Formula, Space group, System, measured, Method, Remark, Specific surface energy [J/m^2]
δ-titanium(II) hydride, -, "(111)-oriented surface, 15.3 Å thick film", -, MACE-MPA-0 (machine-learned potential), -, 1.42
monoclinic Ga2S3, Cc, "(010) surface, 13.1 Å film", -, PBE+D3(BJ), doubtful: it includes the strain energy of another functional's geometry, 0.63
Fe2P-type Pt2Ge, P-62m, "(10-10) surface, 17.6 Å film", -, SCAN, doubtful: it includes the strain energy of another functional's geometry, 1.57
IrCo₂, "C2/c, No. 15", "(001)-oriented surface, 8.3 Å thick film", -, PET-OMat-S (machine-learned potential), -, 2.10
LiSrSb, "Pnma, No. 62", "(010)-oriented surface, 7.1 Å thick film", -, GGA-PBEsol, doubtful: it includes the strain energy of another functional's geometry, 0.76
C54 titanium digermanide, -, "(100)-oriented surface, 5.0 Å thick film", -, DFT-LDA, doubtful: it includes the strain energy of another functional's geometry, 1.70
platinum dibismuthide, "I4/mmm, No. 139", "(100)-oriented surface, 5.1 Å thick film", -, GGA-PBE, -, 0.64
TaW, Cmmm, "(010) surface, 13.8 Å film", -, MACE-MPA-0 (machine-learned potential), -, 2.78
Ru₂NiCu, "R3̄m, No. 166", "(112̄0)-oriented surface, 6.5 Å thick film", -, PET-OMat-S (machine-learned potential), -, 2.30
PtPdF8, C2, "(100) surface, 10.1 Å film", -, DFT-LDA, doubtful: it includes the strain energy of another functional's geometry, 0.69
indium monobismuthide, "P4/nmm, No. 129", "(001)-oriented surface, 9.8 Å thick film", -, PET-OMAD-S (machine-learned potential), -, 0.23
α-quartz silicon(IV) oxide, "P3₂21, No. 154", "(0001)-oriented surface, 5.5 Å thick film", "SiO2 (quartz, P3121): mean surface energy = 0.78 J/m² (powder)", PBE+D3(BJ), doubtful: it includes the strain energy of another functional's geometry, 2.36